DFT results

Q: What does the RPA on formation and cohesion (on r²SCAN's orbitals) give for B4AsP3 (P-43m)?
A: The formation energy E_f at the RPA level is -0.41 eV atom⁻¹ and the E_coh (RPA) is 4.81 eV atom⁻¹.